cleavage of the Ti–O bond by aqueous HF2⁻ in the TiF3-OTi(OH)3 cluster model of TiO2, 3 further explicit waters, etchant at 1 mol/L, a path on which the metal first binds the new group
functional: ωB97M-V/SMD//B3LYP-D4
remark: this method missed its lab check; the metal has fewer neighbors than in many solids, so may react far more easily than its film; the metal may hold too few waters; ωB97M-V's barriers on metals are below measured ones; forms with a further bridge, which can be much lower, were left out
Gibbs energy barrier at 25 °C (largest rise from the reactants or any minimum reached first): 44.4 kJ/mol
log10 of the Eyring rate per bond in s⁻¹ (25 °C, 1 mol/L of etchant): 5.0

alpha-quartz SiO2, sodium interstitial (Na_i), net spin 0 μB at charge +1 and 1 μB at charge 0
functional: HSE
remark: one charge is never the lowest (negative U); one vibration describes it poorly; from an extrapolated curve; such barriers missed their lab check, and real ones can be far lower
classical capture barrier from the configuration-coordinate curves (electron capture at charge +1): 0.60 eV
Marcus capture barrier (electron capture at charge +1): 0.55 eV
Marcus capture barrier (hole capture at charge 0): 1.62 eV